First-principles data

We ran r2SCAN+rVV10 on rescaled rev-vdW-DF2 geometries on Ag in place of one Ni atom 3.8 Å below the Ni-terminated δ-Ni2Si(100) surface (axes b < a < c) (remark: the same calculation in rev-vdW-DF2 missed its lab check on pure metals; the clean slab may be magnetic) and found that its Ag_Ni defect formation energy (μ_Ag from solid Ag, μ_Ni from ferromagnetic bulk Ni) is 2.14 eV. When the reaction [C2H5O]* + Mo(CO)6 → [C2H5O]Mo(CO)5* + CO at a full inhibitor layer of ethanol (bound by EtOH + OH* → C2H5O* + H2O; 5.4 per nm²), less one molecule per cell, on a-Al2O3 with a surface OH coverage of 7.2 per nm² (supercell area of 1.11 nm²) is calculated with HSE06-D3(BJ)//r2SCAN+rVV10 (remark: not checked against measurements; one patch of a glass that a learned potential made; the slab has a lower form), the energy of the transition state with respect to the separated reactants is 1.09 eV, the Ea from the adsorbed state is 1.89 eV, the reaction energy from the separated reactants to the adsorbed products is 0.46 eV and the reaction energy from the separated reactants to the separated products is 0.47 eV. When a free-standing (101) slab, 0.75 nm thick, of copper dialuminide (space group No. 140) (12 atomic planes, both surfaces ending in Al 0.34 Å above the adjacent Cu plane as cut) is calculated with RPBE on rescaled r2SCAN geometries (remark: not checked against measurements), the excess energy with respect to bulk at 0 K is 0.243 eV atom⁻¹ and the surface excess energy based on nominal area at 0 K is 0.97 J/m2. When the gas-phase dissociative ionization e⁻ + Pt(CO)2(PF3) → Pt(CO)(PF3) + CO⁺ + 2 e⁻ is calculated with r2SCAN-D4//ωB97X-D3(BJ) (remark: not checked against measurements), the 0 K thermochemical threshold energy is 15.23 eV. We ran r²SCAN on an O atom (bonded to 1 In, 1 Ga and 2 Zn; 3.68 Å from the defect) at interstitial H (charge +1; as a hydroxyl; nearest metals Zn at 2.5 Å, Zn at 2.5 Å, In at 2.6 Å, In at 2.8 Å and In at 3.1 Å) in amorphous InGaZnO4 (remark: such values missed their lab check; a learned potential made the glass; includes a lasting rearrangement of the glass) and found that its electric quadrupole coupling constant C_Q of the O-17 nucleus is 3.29 MHz and its EFG asymmetry parameter η is 0.66. When Si on In's site near the interface of amorphous HfO2 on amorphous In2O3 (3.1 Å into the amorphous In2O3 from interface 1) is calculated with TASK (remark: one site in one model; a metastable level in HSE06; the glass itself may hold the carrier; includes a wider rearrangement of the stack; the same calculation in HSE06 missed its lab check), the defect level (+3/+2) above EV of a-In2O3 is 1.10 eV. When the recoil ejection of CuCl from the surface of (110)-oriented copper with 1.4 × 10¹⁴ chlorine atoms/cm² added to its bare surface (kick along the outward normal to the group CuCl as a whole with ligands that it shared with its neighbours, which has 7 Cu-Cu and 1 Cl-Cu bonds to the surface and whose Cu lies 1.83 Å below the highest atom, 0.72 nm² cell at 0 K, one trajectory after a recoil of 4.452 eV) is calculated with r2SCAN molecular dynamics, the Δz(CuCl, t = 273.79 fs) is 3.51 Å. We ran ωB97M-V//r2SCAN+rVV10 on NH adsorbed on α-cristobalite SiO2(101) with 2.4 × 10¹⁴ OSiMe3 and 2.4 × 10¹⁴ OH per cm² (molecular adsorption, coverage 0.61 nm⁻²) (remark: not checked against measurements; one of several forms of this termination; at best metastable, as a reacted form is lower in r2SCAN+rVV10) and found that its electronic adsorption energy ΔE_ads, exothermic negative is -0.40 eV.